DFT results

Crystal	Space group	System	Method	Remark	Result
Ta at the (10-12)[1-210] symmetric tilt grain boundary in hcp Ru	-	1.46 solute atoms per nm²	r2SCAN	this method missed its lab check	minimum segregation energy over all sites, relative to the most stable bulk Ru site (negative if bound) -0.51 eV
Ne–Cd pair (neutral atoms, isolated)	-	lowest unrestricted SCF solution located	scalar-relativistic r2SCAN	-	net number of unpaired electrons at 0.2 Å 2; net number of unpaired electrons at 0.25 Å 2; net number of unpaired electrons at 0.3 Å 2; net number of unpaired electrons at 0.35 Å 2; net number of unpaired electrons at 0.4 Å 2; net number of unpaired electrons at 0.45 Å 2
interstitial H near the interface of SiO2 on the polar faces of Al0.25Ga0.75N	-	4.8 Å into the Al0.25Ga0.75N from interface 2, the N face, (000-1), of Al0.25Ga0.75N against SiO2, bonded to 1 N at charge +1, bonded to 2 Al + 1 Ga at charge -1	HISS	one site in one model; the same calculation in HSE06 missed its lab check	(+1/-1) charge transition level above the VBM of Al₀.₂₅Ga₀.₇₅N 3.40 eV
a-InGaZnO (In:Ga:Zn = 4:2:3)	-	In atom (neighbours O at 2.09, 2.09, 2.12, 2.17 and 2.20 Å; nearest metal In at 3.05 Å; 2.41 Å from the defect) at interstitial H (charge +1; as a hydroxyl; nearest metals Zn at 2.4 Å, In at 2.4 Å, In at 2.7 Å, In at 2.8 Å and In at 3.0 Å)	r2SCAN	such values missed their lab check, which had only other elements; a learned potential made the glass	C_Q(¹¹⁵In) 259 MHz; electric field gradient asymmetry parameter 0.27
bare Cu(111)	-	reaction [C4H9S]* + HfCpCl3 → Cl* + [C4H9S]Hf(C5H5)Cl2 (HfCpCl3 = trichloro(cyclopentadienyl)hafnium) at a full inhibitor layer of butanethiol (bound by BuSH → C4H9S* + ½ H2; 6.1 per nm²), 1.48 nm² cell	rev-vdW-DF2//r2SCAN+rVV10	not checked against measurements; a surface atom is drawn up, over an unknown barrier; an inhibitor lifts off the surface, over an unknown barrier; from a constrained structure, not a true saddle	energy of the transition state with respect to the separated reactants 2.73 eV; reaction barrier from the adsorbed state 3.08 eV
hydrogen transfer from cyclo[CH₂CH₂CH₂CHCH]* to the Sc/Si-terminated ScSi(010) surface (forming cyclo[CH₂CH₂CHCHCH]* + H*, axes c < a < b)	-	-	optB88-vdW//rev-vdW-DF2	the same calculation in rev-vdW-DF2 missed its lab check; the program warned about an electronic state	energy barrier for the surface reaction from the adsorbed initial state 0.67 eV; transition-state energy relative to the gas-phase reactant -0.28 eV
monoclinic indium gallium zinc oxide	#10	defect pair of substitutional Sn on the Ga site and substitutional N on the O site, Ga and Zn ordered in rows, charge +1, spin 1/2, on the O site with 2 Ga and 2 Zn at a mean 2.03 Å, about C1 symmetry, nucleus: In with 6 O at 2.13 to 2.25 Å, 3.31 Å from the atom with the most spin	HSE06	the isotropic part lacks core polarization	¹¹⁵In HFC tensor principal value closest to zero -19.6 MHz; intermediate-magnitude principal value of the ¹¹⁵In hyperfine tensor -19.7 MHz; largest-magnitude principal value of the ¹¹⁵In hyperfine tensor -20.5 MHz
lone Pd atom on a substrate-free pristine 1T-PtSe₂ single layer	-	-	r2SCAN+rVV10	this method missed its lab check; may not be converged	energy at the top of the pass-through barrier, relative to the atom far from the sheet -0.36 eV; formation energy of the pass-through transition state, referenced to bulk Pd 4.08 eV
amorphous SiO₂ surface with an OH density of 4.1 nm⁻²	-	reaction Mo(CO)6 → Mo(CO)5* + CO at a full inhibitor layer of (dimethylamino)trimethylsilane (bound by SiMe3(NMe2) + H* → SiC3H9* + C2H7N; 2.8 per nm²), less one molecule per cell,, A = 1.45 nm², P = 10 Pa	transition-state theory on ωB97M-V//r2SCAN+rVV10	not checked against measurements; one patch of a glass that a learned potential made; the slab has a lower form; with estimated vibrations	activation energy of the reaction from the adsorbed state, from the local Arrhenius slope at 250 °C 1.28 eV; log10 of the rate constant from the adsorbed state in s⁻¹ at 250 °C 0.4; decadic logarithm of the reverse reaction rate constant, k in s⁻¹, at 250 °C 9.0; activation energy from the local Arrhenius slope for gaseous product desorption at 250 °C 0.10 eV; log10 k in s⁻¹ for the product desorption step at 250 °C 12.5; log10 of the reactive uptake coefficient at 250 °C -10.8
gaseous nPrCHO	-	name: butanal	binary-encounter-Bethe (BEB) theory on Hartree-Fock orbitals with an ωB97M-V threshold	not checked against measurements	peak position of the electron-impact ionization cross section 82 eV
reaction [Cu(H₂O)₆]²⁺ + CHN₄⁻ ⇌ [Cu(CHN₄)(H₂O)₄]⁺ + 2 H₂O in aqueous solution	-	ligand, in any protonation state: tetrazolate	ωB97M-V/SMD//B3LYP-D4 with 12 explicit outer waters	this method missed its lab check; the method's mean absolute error on like measurements is 1.8 log units	decadic logarithm of the complexation constant at 25 °C 4.1; standard molar Gibbs energy of reaction at 25 °C -23.5 kJ/mol
sapphire (aluminum(III) oxide)	-	N in an interstitial position, charge 0, C1 symmetry, atom: the defect's N, with 1 O and 3 Al as neighbours	r2SCAN	-	Einstein frequency along the stiffest axis (all other atoms fixed) 987 1/cm; Einstein wavenumber along the intermediate principal axis (all other atoms fixed) 742 1/cm; ν̃_E (softest axis, all other atoms fixed) 438 1/cm